r²SCAN gives NaAlF4 (C2) a theoretical direct gap Eg^dir of 7.53 eV.
r²SCAN gives Na2ZnO2 (Pbcn) a theoretical direct gap Eg^dir of 2.06 eV.
HSE06+D3 predicts that NaHgCl3 (Pnma) has a theoretical direct gap Eg^dir of 4.08 eV, a D_calc of 4.39 g/cm³ and an energy above the lowest-energy combination of other phases of 33 meV per atom.
HSE06 gives RbCaI3 (Pnma) a theoretical direct gap Eg^dir of 4.53 eV.